According to optB86b-vdW, Y₂LuAlO₆ (R3̄) (remark: doubtful: it includes the strain energy of another functional's geometry) has a formation enthalpy of -3.60 eV atom⁻¹. At the PBEsol+DMFT level, Pd (Fm-3m) shows a maximum long-time d-shell magnetic moment in the paramagnetic phase of 0.135 μ_B, a maximum instantaneous local moment of a d shell of 0.734 μ_B and a quasiparticle mass enhancement factor m*/mb of 1.292. At the HSE06 level, Ta₂TiGeSi₅ (C2) shows a density of states N(E) averaged over approximately EF ± 0.2 eV of 0.193 states/eV per atom. At the MACE-MPA-0 (machine-learned potential) level, BaLaAgS₃ (Cmcm) (+3% axial strain along [001] at fixed cross-section) (remark: without LO-TO splitting) shows an ω_max(Γ) of 250 1/cm. At the r²SCAN level, Hf₂SnPtSe₈ (P3m1) (in the Hf₂SnPtS₈ lattice) shows a density of states N(E) averaged over approximately EF ± 0.4 eV of 0.117 states/eV per atom. According to PBEsol, Ta₆TiVCo₄ (Amm2) has a formation enthalpy of -0.23 eV atom⁻¹. At the OFR2 level, Sc2LaSi6 (P6/mmm) shows a volume per atom of 18.3 A^3/atom. At the LDA level, Sc₄As₃Te (Cmmm) (remark: doubtful: it includes the strain energy of another functional's geometry) shows a formation enthalpy of -1.41 eV atom⁻¹. At the HSE06 level, Al₂PSb (R3m) (+2.25% uniaxial strain parallel to [0001]) shows a volume per atom of 25.0 A^3/atom. At the rVV10 level, Ag₂Au₂Br₃Cl₅ (P1) shows a formation enthalpy of -0.52 eV atom⁻¹. According to HSE06, ZrTa2C (Cmmm) (+2% biaxial strain in the (001) plane, other dimensions held) has a calculated band-gap energy of 0.00 eV. According to r2SCAN+SOC, Zr3C2 (R-3c) has a calculated band-gap energy of 0.00 eV.